{"compound": "monoclinic cesium tin hydride CsSnH", "space_group": "#11", "method": "r2SCAN", "volume [Å³/atom]": 34}
{"compound": "Ru2CuAl6", "space_group": "C2/m", "system": "Immm order", "method": "r2SCAN", "lattice constant a [Å]": 7.160, "lattice constant b [Å]": 12.28, "lattice constant c [Å]": 4.113, "density [g/cm³]": 4.795, "mean distance to the nearest neighbour [Å]": 2.500}